DFT results

Crystal; System; Method; Remark; Result
V_As centre in the near-interface region of Al2O3 on cation-terminated In0.5Ga0.5As(001); 4.9 Å into the In0.5Ga0.5As from interface 1, the upper cation-terminated (001) face of In0.5Ga0.5As against Al2O3, at a site bonded to 2 Ga + 2 In, Fermi level at the VBM of In0.5Ga0.5As, against grey As; HSE06; "one site in one model; includes a wider rearrangement of the stack; not checked against measurements"; "E_form(q = +1) 2.14 eV; E_form(q = -2) 4.84 eV"
CH2 adsorbed on Mo(110) precovered with 10.7 F per nm²; 1.12 nm² cell; rev-vdW-DF2; "this method missed its lab check on clean surfaces; the layer rearranges into a higher form than its reference, and a lower one may exist; the layer has a lower arrangement that the search missed"; "formation energy w.r.t. CH4(g) + H2(g) 0.41 eV; adsorption energy difference from the bare surface (positive if weaker) 0.16 eV"
Cl_i in a-Ga-Zn-O (Ga:Zn = 1:2); mean over sites, Fermi level at the conduction band minimum, against ½Cl2; DD-PBE0; "a learned potential made the glass; not checked against measurements"; E_form, charge state -1 -2.19 eV
Al(N(CH3)2)(EtCp) adsorbed on Al-terminated NiAl(100); -; optB88-vdW//rev-vdW-DF2; "the same calculation in rev-vdW-DF2 missed its lab check; an adsorbate's ring lies on the surface, and has nearly left its metal"; E_form using solid Al and CH4, NH3 and H2 gases as references 5.17 eV
In on Si's site near the interface of amorphous SiO2 on amorphous InGaZnO4; 1.4 Å into the amorphous SiO2 from interface 1, at a site bonded to 4 O, Fermi level at the VBM of amorphous InGaZnO4, against tetragonal In and Si; r²SCAN; "one site in one model; not checked against measurements"; "E_form(q = 0) 7.12 eV; E_form(q = -1) 7.12 eV"
cyclic adsorbate cyclo[C(O)CCHCHCHCCHCH] on a Rh(100) slab; -; rev-vdW-DF2; this method missed its lab check; formation energy (gas-phase references: H2O, CH4, H2) 8.14 eV
interstitial O near the interface of amorphous Al2O3 on amorphous InGaZnO4; 3.0 Å into the amorphous InGaZnO4 from interface 2, bonded to 1 In + 1 O + 1 Zn at charge 0, bonded to 1 Al + 2 In + 1 Zn at charge -2, Fermi level at the VBM of amorphous InGaZnO4, against O2 molecules; HSE06; "one site in one model; not checked against measurements"; E_form(q = 0) 1.08 eV
adsorbed CHC(O)CHCC on Al/Ru-terminated RuAl(110); -; RPBE//rev-vdW-DF2; the same calculation in rev-vdW-DF2 missed its lab check; formation energy (gas-phase references: CH4, H2O, H2) 8.10 eV